1. an extra B atom in amorphous Ru46W28N26, relaxed from the largest voids, mean over sites: PBEsol on r2SCAN geometries (remark: the same calculation in r2SCAN missed its lab check; a learned potential made the glass; single hops understate the barrier to diffusion) barrier of the easiest single hop 1.22 eV, solution energy at the easiest hop's saddle (against bulk B) 0.46 eV
2. single interstitial Be atom in a-TiB<sub>2</sub>, geometry-optimized from the largest cavities, site average: r²SCAN (remark: this method missed its lab check; a learned potential made the glass; the glass settled further at some sites; other atoms move most in some hops; single hops understate the barrier to diffusion) barrier of the easiest single hop 0.85 eV, solution energy at the easiest hop's saddle (against bulk Be) 0.84 eV
3. single interstitial Sb atom in a-Hf<sub>41</sub>Si<sub>11</sub>N<sub>48</sub>, geometry-optimized from the largest cavities, site average: PBEsol on r2SCAN geometries (remark: the same calculation in r2SCAN missed its lab check; a learned potential made the glass; single hops understate the barrier to diffusion) barrier of the easiest single hop 2.12 eV, solution energy at the easiest hop's saddle (against bulk Sb) 2.95 eV
4. single interstitial Bi atom in a-Hf<sub>41</sub>Si<sub>11</sub>N<sub>48</sub>, geometry-optimized from the largest cavities, site average: PBEsol on r2SCAN geometries (remark: the same calculation in r2SCAN missed its lab check; a learned potential made the glass; single hops understate the barrier to diffusion) barrier of the easiest single hop 1.16 eV, solution energy at the easiest hop's saddle (against bulk Bi) 2.76 eV
5. single interstitial Mg atom in a-Mo<sub>2</sub>C, geometry-optimized from the largest cavities, site average: RPBE on r2SCAN geometries (remark: the same calculation in r2SCAN missed its lab check; a learned potential made the glass; single hops understate the barrier to diffusion) barrier of the easiest single hop 1.72 eV, solution energy at the easiest hop's saddle (against bulk Mg) 3.59 eV
6. single interstitial Zr atom in a-TiSi, geometry-optimized from the largest cavities, site average: RPBE on r2SCAN geometries (remark: the same calculation in r2SCAN missed its lab check; a learned potential made the glass; single hops understate the barrier to diffusion) barrier of the easiest single hop 2.32 eV, solution energy at the easiest hop's saddle (against bulk Zr) 1.83 eV
7. single interstitial Sb atom in a-Ta<sub>50</sub>C<sub>25</sub>N<sub>25</sub>, geometry-optimized from the largest cavities, site average: r²SCAN (remark: this method missed its lab check; a learned potential made the glass; other atoms move most in some hops; single hops understate the barrier to diffusion) barrier of the easiest single hop 2.39 eV, solution energy at the easiest hop's saddle (against bulk Sb) 4.61 eV
8. single interstitial Ge atom in a-Ti<sub>42</sub>Si<sub>8</sub>N<sub>50</sub>, geometry-optimized from the largest cavities, site average: r²SCAN (remark: this method missed its lab check; a learned potential made the glass; the glass settled further at some sites; other atoms move most in some hops; single hops understate the barrier to diffusion) barrier of the easiest single hop 1.81 eV